Calculated properties

the reaction CH3C(C)C(C)CH3* → 2 CH3CC* on Ru/Si-terminated CsCl-type RuSi(110) precovered with 14.4 Si per nm², 0.97 nm² cell by RPBE//rev-vdW-DF2 (remark: the surface itself rearranges; the layer rearranges into a higher form than its reference, and a lower one may exist; the barrier may be too low, as DFT didn't follow the whole path) => activation barrier from the adsorbed reactant 3.13 eV
dissociation of adsorbed HCOOH into adsorbed HCOO and H on (CH3)3CN-precovered Mo(110) (2.9 (CH3)3CN per nm²), 1.75 nm² cell by rev-vdW-DF2 (remark: this method missed its lab check on clean surfaces' barriers) => activation barrier from the adsorbed reactant 0.40 eV, reverse activation barrier from the separately adsorbed products 1.85 eV
surface reaction CH2C(O)O_ads → CHC(O)O_ads + H_ads on single-crystal Pt(111) by optB88-vdW//rev-vdW-DF2 (remark: the same calculation in rev-vdW-DF2 missed its lab check) => activation barrier from the adsorbed reactant 0.69 eV
the reaction Ir(CH2CHCH2)* → Ir(CH2CHCH)* + H* on Ir(100) by r2SCAN+rVV10//rev-vdW-DF2 (remark: the same calculation in rev-vdW-DF2 missed its lab check) => activation barrier from the adsorbed reactant 0.26 eV
reaction Ru(CH3)Cp(CO)2* → Ru(cyclo[CCHCHCHCH])(CH3)(CO)2* + H* on Ru(0001) precovered with 7.5 NH per nm², 1.59 nm² cell by RPBE//rev-vdW-DF2 (remark: the layer has a lower arrangement that the search missed; the reactant is unbound in this method, so this means little) => activation barrier from the adsorbed reactant 0.62 eV
bond-breaking step RhF6* → RhF5* + F* on aluminum-precovered rhodium (111), 11.9 Al nm⁻², 1.01 nm² cell by RPBE//rev-vdW-DF2 (remark: it may split as it lands; the search may have missed a lower arrangement of the layer; further bonds break past the saddle) => activation barrier from the adsorbed reactant 0.05 eV
CH2CH(a) → CH2(a) + CH(a), HfN(100), Hf/N termination by rev-vdW-DF2 (remark: this method missed its lab check) => activation barrier from the adsorbed reactant 2.06 eV
C2H6* → 2 CH3* on Al/Ru-terminated RuAl(110) by RPBE//rev-vdW-DF2 (remark: only an estimate, as no saddle converged; the reactant is unbound in this method, so this means little) => activation barrier from the adsorbed reactant 2.57 eV
the reaction Ti(CH3)Cl3* → Ti(CH2)Cl3* + H* on Si-terminated C54-TiSi2(111) precovered with 17.6 H per nm², 1.36 nm² cell by RPBE//rev-vdW-DF2 (remark: the surface itself rearranges; the layer rearranges into a higher form than its reference, and a lower one may exist; it may split as it lands; the layer has a lower arrangement that the search missed; the search may have missed a lower arrangement of the layer; may include a further rebuilding of the surface; the reactant is unbound in this method, so this means little) => activation barrier from the adsorbed reactant 1.53 eV
bond cleavage in Si2Cl6* forming SiCl2SiCl3* + Cl* on Si-terminated tetragonal MoSi2(112) after preadsorption of 6.5 Cl atoms nm⁻², 1.24 nm² cell by r2SCAN+rVV10//rev-vdW-DF2 (remark: the same calculation in rev-vdW-DF2 missed its lab check on clean surfaces' barriers; the surface itself rearranges; the saddle has no imaginary mode on a rigid slab; the layer rearranges into a higher form than its reference, and a lower one may exist; may include a further rebuilding of the surface; the barrier may be too low, as DFT didn't follow the whole path) => activation barrier from the adsorbed reactant 1.74 eV
CH3CH(CH2)CH3(a) → CH3C(CH2)CH3(a) + H(a) on the Al-terminated (100) face of NiAl by r2SCAN+rVV10//rev-vdW-DF2 (remark: the same calculation in rev-vdW-DF2 missed its lab check; the barrier may be too low, as DFT didn't follow the whole path) => activation barrier from the adsorbed reactant 0.78 eV
the reaction Al(CH3)2Cl* → Al(CH3)2* + Cl* on Al/Co-terminated CoAl(110) precovered with 6.6 CO per nm², 0.91 nm² cell by RPBE//rev-vdW-DF2 (remark: the reactant is unbound in this method, so this means little) => activation barrier from the adsorbed reactant 0.80 eV
C2H5* → CH3* + CH2* on D0₂₃ ZrAl3(110) (Al-terminated) by RPBE//rev-vdW-DF2 => activation barrier from the adsorbed reactant 1.83 eV
surface reaction SiH2I2_ad → SiHI2_ad + H_ad on Si-terminated WSi2(112) (tetragonal phase) in the presence of 6.4 coadsorbed Br per nm², 1.24 nm² cell by optB88-vdW//rev-vdW-DF2 (remark: the same calculation in rev-vdW-DF2 missed its lab check on clean surfaces' barriers; the surface itself rearranges; the layer has a lower arrangement that the search missed; the layer rearranges into a higher form than its reference, and a lower one may exist) => activation barrier from the adsorbed reactant 1.84 eV
the reaction cyclo[C(CH3)(Si)CHCHCHCH]* → (MeCp)* + Si* on Si-terminated ZrSi2(021) (axes c < a < b) by RPBE//rev-vdW-DF2 => activation barrier from the adsorbed reactant 0.42 eV
the reaction AlH(Cp)* → AlH* + (Cp)* on Al-terminated Ni2Al3(10-11) by rev-vdW-DF2 (remark: this method missed its lab check) => activation barrier from the adsorbed reactant 0.34 eV
splitting of adsorbed SiBr3Cl into adsorbed SiBr2Cl and one bromine adatom on the silicon-terminated (210) face of HfSi (axis lengths b < c < a) by r2SCAN+rVV10//rev-vdW-DF2 (remark: the same calculation in rev-vdW-DF2 missed its lab check) => activation barrier from the adsorbed reactant 0.21 eV, energy of the transition state relative to the gas-phase reactant -0.66 eV
reaction Co(tmeda)Cl2* → Co(CH3N(CH3)CH2CHN(CH3)CH3)Cl2* + H* on Si-terminated CoSi2(111) precovered with 6.1 I per nm², 1.49 nm² cell, tmeda: tetramethylethylenediamine by RPBE//rev-vdW-DF2 (remark: an adsorbed state may be short-lived; the barrier may be too high, as the path starts above the reactants' lowest state; the layer rearranges into a higher form than its reference, and a lower one may exist; the search may have missed a lower arrangement of the layer; the reactant is unbound in this method, so this means little) => activation barrier from the adsorbed reactant 3.59 eV
H abstraction from adsorbed Cu(acac)2, giving Cu(CH3C(O)CHC(CH2)O)(acac)* and H*, on θ-CuAl2(001) (Al termination) bearing a CH3CH(CH2)CH3 precoverage of 1.6 nm⁻², 1.83 nm² cell, acac: acetylacetonate by rev-vdW-DF2 (remark: this method missed its lab check on clean surfaces' barriers; the surface itself rearranges; a bond is so stretched that an adsorbate may be little more than its pieces; the layer rearranges into a lower form than its reference; an adsorbed state may be short-lived; it may split as it lands; counts from the reactant's rearranged layer) => activation barrier from the adsorbed reactant 1.01 eV
the reaction SiH2Cl2* → SiH2Cl* + Cl* on Co/Si-terminated CoSi(100) precovered with 1.3 iPr-amd per nm², 1.56 nm² cell, iPr-amd: N,N'-diisopropylacetamidinate by r2SCAN+rVV10//rev-vdW-DF2 (remark: the same calculation in rev-vdW-DF2 missed its lab check on clean surfaces' barriers; it may split as it lands; the barrier may be too high, as the path starts above the reactants' lowest state; the slab's lower magnetic state isn't used) => activation barrier from the adsorbed reactant 0.58 eV
reaction Ti(CH3)(Cp)* → Ti(Cp)* + CH3* on Si/Ti-terminated Ti5Si3(0001) by RPBE//rev-vdW-DF2 (remark: the program warned about an electronic state) => activation barrier from the adsorbed reactant 0.27 eV
reaction WH2Cp2* → WHCp2* + H* on W(110) by RPBE//rev-vdW-DF2 (remark: an adsorbate's ring lies on the surface, and has nearly left its metal; it probably has a faster way to split) => activation barrier from the adsorbed reactant 0.23 eV
surface reaction cyclo[CH(SiI2)CHCHCHCH]* → (Cp)* + SiI2* over Sc/Si-terminated ScSi(010), axis setting c < a < b by r2SCAN+rVV10//rev-vdW-DF2 (remark: the same calculation in rev-vdW-DF2 missed its lab check; a reactant or product has no intact minimum; further bonds break past the saddle) => activation barrier from the adsorbed reactant 0.48 eV
AlI* → Al* + I* step on Al/Rh-terminated RhAl(110) carrying a preadsorbed oxygen density of 8.9 per nm², 1.01 nm² cell by RPBE//rev-vdW-DF2 (remark: the surface itself rearranges; may include a further rebuilding of the surface) => activation barrier from the adsorbed reactant 1.13 eV, reverse activation barrier from the separately adsorbed products 0.74 eV, energy of the transition state less that on the clean surface, both relative to the gas -0.41 eV